Computed values

hexagonal CuLi$_{4}$AsF$_{3}$ (space group P6/mmm)
functional: PET-MAD-S 1.6 (machine-learned potential)
lowest zone-center optical phonon frequency (negative if imaginary): 59.90 cm-1

trigonal HfSeS (space group P3m1)
functional: MACE-MPA-0+D3(BJ) (machine-learned potential)
atomic volume: 22.7 Å3/atom

CO2 (space group C2221)
functional: HSE06@PBE
calculated minimum direct band gap: 9.285 eV

tetragonal CoCuMg$_{14}$O$_{16}$ (space group P4/mmm), (001) in-plane biaxial strain of -3%
functional: DFT-PBE
remark: doubtful: a reported test of magnetic order or of stability may not show what is said of it
magnetic moment: 0.04 μB per atom

orthorhombic SnHf$_{2}$O$_{6}$ (space group Immm)
functional: DFT-PBEsol
remark: without LO-TO splitting
highest-frequency Γ mode without LO–TO splitting: 658 cm-1

tetragonal Al$_{2}$LuLaO$_{6}$ (space group I$\bar{4}$2m)
functional: DFT-r2SCAN
heat of formation: -3.62 eV/atom

SiGe15 (space group P3m1), +2% biaxial strain in the (0001) plane
functional: DFT-PBEsol
atomic volume: 23.5 Å3/atom

tetragonal Ge$_{2}$HfSiO$_{6}$ (space group P4/mmm)
functional: DFT-PBE
calculated band-gap energy: 1.12 eV

Ag6GeCrS8 (space group Pm), -1% biaxial strain in the (010) plane
functional: DFT-HSE06
calculated minimum direct band gap: 1.090 eV

trigonal ordered Mg$_{0.5}$Zn$_{0.5}$O (space group P3m1), (0001) in-plane biaxial strain of -1%
functional: DFT-PBE
lowest zone-center optical phonon frequency (negative if imaginary): 127.1 cm-1
mean electronic dielectric constant ε$_{∞}$: 3.744
directionally averaged long-wavelength refractive index: 1.935

rhombohedral ordered AlAs$_{0.5}$Sb$_{0.5}$ (space group R3m)
functional: DFT (LDA)
calculated minimum direct band gap: 0.431 eV

HgZnBr4, sheet
functional: DFT-PBEsol
lattice parameter along the a axis: 3.858 angstrom
b-axis lattice constant: 6.769 angstrom
average nearest-neighbour interatomic distance: 2.645 angstrom
vertical distance between the top and bottom atoms: 3.100 angstrom

rhombohedral MoV$_{3}$O$_{6}$ (space group R3), +2.4% uniaxial deformation along [0001], cell otherwise fixed
functional: DFT-PBE
remark: doubtful
average nearest-neighbour interatomic distance: 1.994 angstrom
minimum first-shell coordination distance d$_{min}$ of Mo: 2.077 angstrom
longest Mo bond length in the first coordination shell: 2.125 angstrom

hexagonal Hf$_{2}$N$_{2}$S (space group P6$_{3}$/mmc), (0001) in-plane biaxial strain of -4.5%
functional: revPBE
atomic volume: 13.8 Å3/atom

tetragonal NbAlO$_{4}$ (space group P$\bar{4}$m2), cell parameters taken from ScNbO$_{4}$
functional: GW (G₀W₀@PBE)
calculated band-gap energy: 3.03 eV

Ni2Ga3 (space group P-3m1)
functional: DFT-PBE
lattice parameter along the a axis: 4.076 angstrom
c-axis length: 4.920 angstrom
theoretical density: 7.660 g/cm3
average nearest-neighbour interatomic distance: 2.452 angstrom
experiment: a = 4.054, c = 4.882 Å (β', trigonal or hexagonal)